Calculated properties

Compound & Space group & Theory & Mean atomic volume [Å³/atom] \\
\hline
Sn3SSe2 & P-3m1 & CHGNet 0.3.0 (machine-learned potential) & 27 \\